Computed values

Within PBEsol on r2SCAN+rVV10 geometries, a free-standing (001) film of 3 cation layers cut from polar orthorhombic (Pca21) ZrO2 (polar axis c, with 2 H2O taken up on each face and 1 × (H⁺ taken off on the positive face and H⁺ added on the negative face) per 27 Å² cell) (remark: not checked against measurements) is found to have a surface energy γ (mean of both faces, relative to the crystal and free H2O at 0 K) of -0.28 J/m2, a relative energy (references: bulk monoclinic P21/c and free H2O, 0 K) of -104.8 meV per cation and a parent-crystal ΔE vs. bulk monoclinic (P21/c) of 52.3 meV per cation. an m-HfO2 (011) slab in vacuum (P21/c, 6 cation layers) (clean surface) was studied in LDA on r2SCAN+rVV10 geometries (remark: not checked against measurements), where its surface energy γ (mean of both faces) equals 1.83 J/m2, its ΔE vs. bulk monoclinic (P21/c) equals 707.9 meV per cation and its magnitude of the vacuum potential step across the slab equals 0.00 eV. a free-standing (101) film of 8 cation layers cut from polar orthorhombic (Pca21) Hf0.5Zr0.5O2 (polar axis c, Hf and Zr in alternate planes, with 1 × (O replaced by N on the positive face and H⁺ added on the negative face) per 37 Å² cell) was studied in one-shot HSE06 on r2SCAN+rVV10 orbitals and geometries (remark: not checked against measurements), where its surface energy γ (mean of both faces, relative to the crystal and free NH3 and H2O at 0 K) equals 1.90 J/m2, its energy with respect to the bulk monoclinic (P21/c) phase and isolated NH3 and H2O molecules at 0 K equals 612.2 meV per cation, its parent-crystal ΔE vs. bulk monoclinic (P21/c) equals 66.1 meV per cation and its energy change relative to the clean slab per surface charge pair added, with NH3 uptake and H2O release (negative if favourable) equals 0.454 eV.